First-principles data

With DFT-HSE06, we obtain for the Au_Si defect in zinc-blende Ge0.5Si0.5 (ordered structure, +1 charge state) (remark: rough, as its electronic state depends on the k-points; rough, as an atom is too loosely held to be harmonic; the force constants are rough) a minimum principal value of the onsite force-constant tensor Φ_ii of the gold atom of 6.6 eV/Å², a middle eigenvalue of the on-site force-constant matrix of Au of 6.6 eV/Å² and an on-site force constant of Au along the stiffest direction of 11.9 eV/Å².